Calculated properties

Ag₃Al (C2/m, No. 12), (1 0 0) face, thickness t = 10.0 Å / r2SCAN meta-GGA / DOS within ~0.2 eV of EF: 0.282 states/eV per atom
Ag₃SeF₂ (Immm, No. 71), (0 1 0) face, thickness t = 7.7 Å / r2SCAN meta-GGA / DOS within ~0.2 eV of EF: 0.238 states/eV per atom